Calculated properties

crystal  symmetry  functional  ρ(300 K) for 8 nm × 8 nm wire (r2SCAN, SOC-corrected where applicable) [μΩ-cm]  Drude relaxation time at 300 K (r2SCAN, with any spin-orbit correction) [fs]  ρ_ph(77 K) from Ziman's formula (r2SCAN, with any SOC correction) [μΩ-cm]  r2SCAN plasma frequency [eV]  temperature coefficient of the phonon-limited resistivity at 300 K (r2SCAN, with any spin-orbit correction) [% per K]  maximum-to-minimum directional resistivity ratio from r2SCAN with any spin-orbit coupling correction
Ge1 S3 Sc6  P2_1/m  DFT (r2SCAN)  163.5  9.3  20.31  1.92  0.373  1.32